{"compound": "hydroxylated monoclinic ZrO2(-111) surface (4.5 bridging OH/nm²)", "system": "surface Zr atom (bonded to 7 O, and to F of the adsorbate; 1.7 Å below the adsorbate-free surface's top heavy atom) beside intact adsorbed BF3, coverage 0.75 × 10¹⁴ cm⁻²", "method": "PBEsol ΔSCF on r2SCAN+rVV10 geometries", "remark": "its lab check passed, but had no case like this; its calibration, in a metal, may not carry over; a bond of the surface opens; less sure for a transition metal in a compound", "Zr 3d5/2 core-level binding energy (CLBE, from the surface's pre-adsorption vacuum level, aligned to one measured peak) [eV]": 186.10}